Simulation summary

formula; method; remark; result
a-Ge19Te44S37 (at.%); r2SCAN+rVV10; "a learned potential made the glass; the alloy has partly unmixed"; mass per unit volume 4.26 g/cm³
a-BaO–HfO2–Ta2O5 (56.5 mol% BaO, 30.5 mol% HfO2, 13 mol% Ta2O5); r2SCAN+rVV10; a learned potential made the glass; mass per unit volume 6.79 g/cm³
Ta73Ni27 metallic glass (at.%); DFT-r2SCAN; "a learned potential made the glass; some cells are partly ordered"; mass per unit volume 15.1 g/cm³
a-TiO2–GeO2–Ta2O5 (51.4 mol% TiO2, 36.9 mol% GeO2, 11.7 mol% Ta2O5); r2SCAN+rVV10; a learned potential made the glass; "density (d) 4.688 g/cm³; modulus of elasticity 84.202 GPa; average cation coordination number 5.041; average distance between bonded atoms 1.881 Å; formation energy per atom -2.712 eV per atom"
a-SnO2–SiO2–Al2O3 (60.2 mol% SnO2, 32.3 mol% SiO2, 7.5 mol% Al2O3); r2SCAN+rVV10; a learned potential made the glass; mass per unit volume 4.84 g/cm³
amorphous Sb20Te80; r2SCAN+rVV10; a learned potential made the glass; mass per unit volume 5.85 g/cm³
a-TiO2–La2O3 (90.1 mol% TiO2, 9.9 mol% La2O3); r2SCAN+rVV10; a learned potential made the glass; mass per unit volume 4.54 g/cm³
a-W46Ta29Co10N15 (at.%); DFT-r2SCAN; a learned potential made the glass; "density (d) 16.171 g/cm³; mean coordination number ⟨r⟩ 11.5; average distance between bonded atoms 2.782 Å; formation energy per atom 0.020 eV per atom"